DFT-PBEsol run on Ni [Fm-3m], A-step kink (close-packed edge, square microfacet) on (111) terraces, unreconstructed, from the vicinal (9 7 13) surface with kinks 6.1 Å apart and terraces 8.2 Å wide (remark: the same calculation in r2SCAN+rVV10 missed its lab check) finished: energy cost of forming a single kink = 189 meV, inverse linear density of thermal kinks estimated at 25 °C with no kink–kink interaction = 200 nm, inverse linear density of thermal kinks estimated at 200 °C with no kink–kink interaction = 13 nm, inverse linear density of thermal kinks estimated at 400 °C with no kink–kink interaction = 3.5 nm